Calculated properties

| Formula | Symmetry | Functional | Remark | Formation energy [eV/atom] |
|---|---|---|---|---|
| AlInSe₃ | Cm | WC | doubtful: it includes the strain energy of another functional's geometry | -0.62 |
| MgSn₂Cd₃O₆ | P4mm | DFT-PBEsol | doubtful: it includes the strain energy of another functional's geometry | -1.11 |
| InGa4N3Sb2 | Cm | DFT-PBEsol | - | -0.10 |
| Li2TaNbN4 | C2/m | MACE-MPA-0 (machine-learned potential) | - | -1.00 |
| NiMnCoFe | Pmmm | DFT-PBEsol | - | 0.04 |
| Ti2HfCN2 | I4/mmm | DFT-PBE | doubtful: it includes the strain energy of another functional's geometry | -1.38 |
| LiBS2 | R3m | PET-OMAD-S (machine-learned potential) | - | -0.57 |
| ScGe₂TaS₆ | Fm3̄m | DFT (LDA) | doubtful: it includes the strain energy of another functional's geometry | -0.56 |
| Mg3ZnSi2O8 | R-3m | DFT-PBEsol | doubtful: it includes the strain energy of another functional's geometry | -2.63 |
| TaNbW2S8 | P-6m2 | vdW-DF-C09 | - | -1.29 |
| CoFe₃ | Imm2 | revTPSS | doubtful: it includes the strain energy of another functional's geometry | 0.17 |
| ordered Hf₀.₂₅Zr₀.₇₅Se₂ | P1 | DFT-PBE | doubtful: it includes the strain energy of another functional's geometry | -1.23 |
| B₅P₂As₂Sb | Imm2 | DFT-r2SCAN | - | -0.09 |
| AlTlNbAs₂ | P4̄m2 | PET-OMat-S (machine-learned potential) | - | -0.07 |
| AlGaAsSb | R3m | PET-OMAD-S+D3(BJ) (machine-learned potential) | - | -0.17 |
| CdHgZnTe3 | P3m1 | PET-OMat-S+D3(BJ) (machine-learned potential) | - | -0.26 |